Within optB88-vdW on rev-vdW-DF2 geometries, an ordered monolayer of the amine C6H7N (R-NH2 → RNH2*, R = phenyl) on clean Mo(110) (4.09 molecules per nm², 2 per cell) (remark: not checked against measurements; noisy by about 0.05 eV) is found to have a work function of the bare surface of 4.85 eV. A Ga atom (neighbours O at 1.83, 1.85, 1.89 and 1.92 Å; nearest metal Zn at 2.93 Å; 4.14 Å from the defect) at an O vacancy (charge +1; the missing O was bonded to 1 Ga and 2 Zn; nearest metals Zn at 1.7 Å, Ga at 1.9 Å, Zn at 2.1 Å, Ga at 3.1 Å and Ga at 3.4 Å) in amorphous Ga-Zn oxide (Ga:Zn = 1:1) was studied in r2SCAN (remark: a learned potential made the glass; this form is never the stable one in HSE06), where its s-orbital spin population in the atom's PAW sphere equals 0.003 electrons, its p spin population ρ_p inside the atom's PAW sphere equals 0.003 electrons and its n_d↑ − n_d↓ in the atom's PAW sphere equals 0.001 electrons. An ordered monolayer of the aminosilane C12H29NSi (O-H* + R-SiMe2(NMe2) → O-SiMe2R* + HNMe2, R = octyl) on α-quartz SiO2(0001) surface with a geminal silanol density of 9.7 nm⁻² was studied in r²SCAN+rVV10 on rev-vdW-DF2 geometries (remark: not checked against measurements; a small difference, which magnifies errors), where its ΔE per added molecule (1.95 → 2.44 molecules/nm², ΔE < 0 favorable) equals -0.9 eV and its ΔE per added molecule (2.44 → 3.25 molecules/nm², ΔE < 0 favorable) equals 0.0 eV. Within HSE06, a vacant O site near the interface of SiO2 on Si3N4 (2.6 Å into the amorphous SiO2 from interface 2, at a site bonded to 2 Si) (remark: one site in one model; this method missed its lab check) is found to have an isotropic hyperfine coupling constant A_iso of the 29Si nucleus with the most spin density, charge state +1 of -1196.6 MHz. the gas-phase dissociative electron attachment e⁻ + MoO2(NEtMe) → MoO2 + NEtMe⁻ was studied in PBE0-D3(BJ)//ωB97X-D3(BJ) (remark: not checked against measurements), where its reaction threshold energy from thermochemistry at 0 K equals 3.31 eV. atomic Cl on the Si-terminated C54-TiSi2(111) surface (axes a < b < c, 1.5 Cl atoms/nm², most stable site) was studied in r²SCAN+rVV10 on rescaled rev-vdW-DF2 geometries (remark: the same calculation in rev-vdW-DF2 missed its lab check on pure metals; the clean surface is partly reconstructed), where its adsorption energy (Cl taken from gaseous HCl minus ½ H2, negative if exothermic) equals -1.00 eV. Within r²SCAN+rVV10, one manganese atom on a free-standing graphene sheet with a 21.8° tilt boundary of 5- and 7-membered carbon rings (where it lands, in a periodic sheet of 96 atoms) is found to have a φ on the metal-atom side of 4.06 eV. Within G0W0 from r²SCAN + r²SCAN relaxation energies, Ta on Be's site in wurtzite BeO in P63mc (remark: not converged with the cell's size; spin-orbit coupling matters here, and is left out; less sure for a partly filled d or f shell; a charge may not be stable; an unsure finite-size correction; the host's gap may be too narrow; not checked against measurements) is found to have a (3-/4-) defect level above the top of the valence band of 10.34 eV. Within r²SCAN+rVV10, TiO2 (anatase, 8 f.u.) with Ti partially replaced by 1 In and 1 V (lowest arrangement found, stress-free, space group Cmm2) (remark: not checked against measurements) is found to have an O-projected weight of the valence band edge of 0.94, a Ti-projected weight of the valence band edge of 0.05, a relative contribution of V orbitals to the CB edge of 0.80, a relative contribution of O orbitals to the CB edge of 0.11 and a relative contribution of Ti orbitals to the CB edge of 0.06. Within r²SCAN+rVV10//rev-vdW-DF2, the surface reaction RuOF_ads → RuF_ads + O_ads on Ru(0001) with 5.9 × 10¹⁴ cm⁻² of preadsorbed N (1.02 nm² cell) (remark: the same calculation in rev-vdW-DF2 missed its lab check on clean surfaces' barriers) is found to have an E_TS − E_IS, with the adsorbed reactant as initial state of 0.28 eV, a transition-state energy relative to the separately adsorbed products of 0.64 eV and a ΔE_TS relative to the clean surface (gas-phase reference for both) of 1.00 eV. fcc Cu Σ11 (113)[1-10] symmetric tilt grain boundary containing Zn solute (one solute atom per 0.85 nm²) was studied in RPBE (remark: the same calculation in r2SCAN missed its lab check), where its E_seg at the most favorable segregation site, relative to a substitutional site in bulk Cu (negative if bound) equals -0.07 eV. bismuth cluster (n = 6) on a monolayer WSe2 support (unreacted with the surface) was studied in r²SCAN+rVV10 (remark: this method missed its lab check; the program warned about an electronic state), where its energy of the heaped or upright form less the flat-lying form equals -2.12 eV.